Simulation summary

PBEsol gives TiMnRhGe (F-43m) (+1.6% biaxial strain in the (001) plane) an E_strain of 7.700 meV atom⁻¹ and a ⟨σ∥⟩ (tension positive) of 6.188 GPa. r2SCAN+SOC predicts that Rb3SbSe4 (I-43m) has a theoretical lowest direct band-gap energy E_dir of 2.044 eV. PBEsol predicts that Au3InAl2 intermetallic (P4/mmm) (remark: without LO-TO splitting) has a highest phonon wavenumber at q = 0 (without LO–TO splitting) of 263 1/cm. PBEsol predicts that BeZn2STeSe (C2) has a cell volume per atom of 21 Å^3/atom.